Calculated properties

Formula	Symmetry	Case	Theory	Remark	Result
amorphous SiO2 containing one OH for every six silicon atoms (simulated as Si36O75H6)	-	reaction Si-OH + H2O → Si-OH + H2O of one molecule with one Si-OH bond, at one 1.6 Å bond picked as typical, with the attacked Si bonded to 4 O, and the leaving O to 1 H and 1 Si at an angle of 126° to the bond	r2SCAN+rVV10	the glass is a bond-switching model; other bonds change too	zero-point energy correction to the pre-reaction complex energy (relative to the free gas and the empty glass) 0.15 eV
Zr2PbC	P63/mmc	r2SCAN structure	r2SCAN with spin–orbit coupling + Boltzmann transport with a constant mean free path	the same calculation in r2SCAN missed its lab check; so anisotropic that a polycrystal's value can lie far from the mean	1/(e·abs(mean R_H)) at 295 K 1.55 ×10²² cm⁻³; μ_H/λ at 295 K (mean free path λ in nm) 2.72 cm²/Vs